compound & space group & method & result \\
\hline
Ni2Zn3 & I4/mmm & phonons alone in PBEsol, at 300 K & 300 K mean free path of conduction electrons 18.8 nm \\
RuLaGeO & P4/nmm & anisotropic Eliashberg theory in PBEsol & anisotropic Eliashberg T_c 3.8 K \\
BeThLaSi₃ & Imm2 & r2SCAN+rVV10 & mass density 6.39 g cm⁻³; energy above the lowest-energy combination of other phases 27 meV/atom; E_coh 5.51 eV/atom; electronic DOS g(E_F) 0.32 per eV per atom \\
NaSbP₂O₈ & R3̄ & DFT (r2SCAN) & mass density 3.59 g cm⁻³; E_coh 4.86 eV/atom \\
MgCl₂O₄ & Ccce & r2SCAN+rVV10 & theoretical electronic band gap 2.55 eV \\
Ac2CoGaO6 & Fm-3m & r2SCAN+U & mass density 9.50 g cm⁻³; energy above the lowest-energy combination of other phases 5 meV/atom \\
LiTaF6 & R-3 & hybrid DFT (HSE06) & theoretical electronic band gap 8.66 eV \\
Li2SO4 & I-42m & DFT (PBEsol) & maximum longitudinal piezoelectric stress coefficient 0.22 C/m²; piezoelectric charge coefficient d_33 along the direction of its maximum 4.6 pC/N; maximum longitudinal piezoelectric voltage coefficient 108.2 mV m/N; maximum shear piezoelectric coefficient 10.6 pC/N; hydrostatic piezoelectric charge coefficient 0.0 pC/N; max. k_t² 1.5 % \\